DFT results

PBEsol predicts that CuAu-ordered Ga2AsSb (P-4m2) has a cell volume per atom of 25.6 Å3/atom.
PBE+D3(BJ) predicts that InGaTe2 (P-6m2) has a bulk modulus K of 24 GPa.
revPBE gives an atomically thin sheet of HfSnSeS₃ (uniaxial strain of +1.6% in the sheet plane, transverse to the shortest primitive vector, no Poisson relaxation) a calculated bandgap of 0.32 eV.
MACE-MPA-0 (machine-learned potential) gives Sr₂SO₅ (C2/m, #12) (remark: without LO-TO splitting) a highest phonon wavenumber at q = 0 (without LO–TO splitting) of 1080 cm^-1.